{"compound": "SnGe₄Si", "space_group": "P3m1, No. 156", "system": "As_Ge defect (next to 1 Si and 3 Sn), 1 out of 16", "method": "optB88-vdW", "remark": "doubtful", "substitutional energy [eV]": -0.1}
{"compound": "Pd₁₃Te₃", "space_group": "Fd3̄m, No. 227", "system": "S_Te defect (site 2 of 2), 1 out of 6", "method": "r2SCAN+SOC", "remark": "doubtful: it includes the strain energy of another functional's geometry", "substitutional energy [eV]": 0.8}
{"compound": "CaSn₃S₄", "space_group": "Cmmm, No. 65", "system": "P_S defect (next to 2 Ca and 4 Sn), 1 out of 16", "method": "LDA", "substitutional energy [eV]": 1.5}
{"compound": "Ta₄V₃Rh", "space_group": "P4/mmm, No. 123", "system": "Fe_V defect (site 3 of 3), 1 out of 12", "method": "r2SCAN", "substitutional energy [eV]": 0.1}
{"compound": "SnSi₇", "space_group": "Pmm2, No. 25", "system": "Al_Si defect (site 4 of 7), 1 out of 28", "method": "mBEEF", "remark": "doubtful: it includes the strain energy of another functional's geometry", "substitutional energy [eV]": 0.3}
{"compound": "D03 Fe3Ga", "space_group": "Fm-3m", "system": "Zn substituting for Ga, 1 in 8", "method": "PET-OMat-S (machine-learned potential)", "substitutional energy [eV]": 0.6}
{"compound": "TiSi₂", "space_group": "C2/c, No. 15", "system": "Ta_Ti defect, 1 out of 10", "method": "HSE06", "remark": "doubtful: it includes the strain energy of another functional's geometry", "substitutional energy [eV]": 0.7}
{"compound": "Fe₃Co", "space_group": "C2/m, No. 12", "system": "Zn_Fe defect (site 2 of 3), 1 out of 24", "method": "r2SCAN", "substitutional energy [eV]": 0.5}
{"compound": "Mg₁₄InGa", "space_group": "P4/mmm, No. 123", "system": "Al_Ga defect, 1 out of 4", "method": "HSE06", "substitutional energy [eV]": 0.3}
{"compound": "Co₃GaAl₂", "space_group": "P4/mmm, No. 123", "system": "Cu_Ga defect, 1 out of 4", "method": "PBEsol", "substitutional energy [eV]": 0.9}
{"compound": "LaRu₄B₄", "space_group": "P4₂/n, No. 86", "system": "Ce_La defect, 1 out of 4", "method": "optB88-vdW", "remark": "doubtful: it includes the strain energy of another functional's geometry", "substitutional energy [eV]": -0.1}
{"compound": "V₂CuAl", "space_group": "P4/mmm, No. 123", "system": "Ag_Cu defect, 1 out of 8", "method": "HSE06", "substitutional energy [eV]": 0.9}